Simulation summary

crystal, symmetry, system, functional, remark, result
ZrPdSn, F-43m, -, PBE, -, highest Γ-point phonon frequency of the simulation cell 202.0 cm⁻¹
Fe, Fm-3m, "(111) surface, 9.8 Å film", PBEsol, doubtful, electronic DOS in a window of about ±0.2 eV centered on the Fermi energy 1.819 states/eV per atom
IrRu, C2/m, -, LDA, doubtful: it includes the strain energy of another functional's geometry, mixing energy relative to Ru and Ir in the P63/mmc structure -80.72 meV/atom
YScInN3, Imm2, "neutral Sc vacancy, 30-atom cell, from the pure elements", PBEsol, doubtful, defect formation enthalpy ΔHf 8.9 eV